Within GGA-PBE, GaAl2As3 (space group No. 119) is found to have a bulk elastic modulus of 64 GPa.

ZnCdAl (space group P4mm) was studied in PBE+D3(BJ), where its D(E) averaged from about 0.2 eV below to about 0.2 eV above E_F equals 0.285 states/eV per atom and its mean Fermi velocity ⟨v_F⟩ equals 10.44 10⁵ m/s.

Within GGA-PBEsol, Al2Ga2P3As (space group No. 6) (P = 1.5 GPa) is found to have a lattice constant a of 6.359 Å, a b of 3.862 Å, a c-axis lattice parameter of 6.684 Å, a calculated density of 3.655 g/cm^3, an average nearest-neighbor distance ⟨d_NN⟩ of 2.358 Å and a shortest center-to-vertex distance in the Ga coordination polyhedron of 2.350 Å.

Within r2SCAN+rVV10, a sheet of NbMoS3Se (-0.75% uniaxial strain along a shortest lattice vector) is found to have a D(E) averaged from about 0.2 eV below to about 0.2 eV above E_F of 0.426 states/eV per atom.

Within GGA-PBE, Sr2NbTiO6 (space group No. 123) (shear strain of +0.75% between the [110] and [001] directions) is found to have an average nearest-neighbor distance ⟨d_NN⟩ of 2.146 Å, a shortest center-to-vertex distance in the Sr coordination polyhedron of 2.738 Å and a longest Sr bond length in the first coordination shell of 2.932 Å.

Within PET-MAD-S 1.6 (machine-learned potential), ordered Hf0.5Zr0.5C (space group No. 123) (uniaxial strain ε = -1.2% along [001]) (remark: without LO-TO splitting) is found to have a top zone-centre optical mode of 554 cm-1.

Within vdW-DF-C09, Ca2BiNbO6 (space group No. 123) is found to have a D(E) averaged from about 0.2 eV below to about 0.2 eV above E_F of 0.140 states/eV per atom.

AlB2-type yttrium disilicide was studied in r²SCAN, where its minimum optical phonon frequency ω_min at the Γ point (imaginary modes negative) equals 132.9 cm-1.